DFT results

r2SCAN+rVV10 predicts that low-cristobalite SiO2(101) carrying 4.9 single (non-geminal) silanols per nm² (1.63 nm² cell) has an E_HOMO − E_vac of the slab of -8.31 eV and a lowest unoccupied state of the slab, referenced to vacuum of -1.59 eV.
r2SCAN+rVV10 gives the etch step H2O2(g) → H2O (near the surface, with no covalent bond to it) + O (on the site's own Si and its neighbour Si), with the surface's Si-Si (the named bond) parted (the first reaction of H2O2 near the Si-Si chain bond of (*Si)(*SiH)SiF2; once the site has reacted with 1 HF) on H/Si(110) at a coverage of one H on every top-layer Si atom (1.25 nm² cell) (remark: its k-points omit Γ, so the gap may be too wide) a position of the slab's highest filled level prior to reaction, with the vacuum level set to zero of -5.50 eV and a vacuum-aligned LUMO level of the starting slab of -3.45 eV.